Computed values

Formula; Space group; System; Method; Seebeck coefficient α for a doping density of 1e+18/cm³ at 900 K [μV K⁻¹]; Seebeck coefficient α for a doping density of 1e+19/cm³ at 900 K [μV K⁻¹]; Seebeck coefficient α for a doping density of 1e+20/cm³ at 900 K [μV K⁻¹]; Seebeck coefficient α for a doping density of 1e+21/cm³ at 900 K [μV K⁻¹]
Ba(NH3)(BH4)2; Pnma; conduction electrons; HSE06 with spin–orbit coupling; -760; -562; -363; -164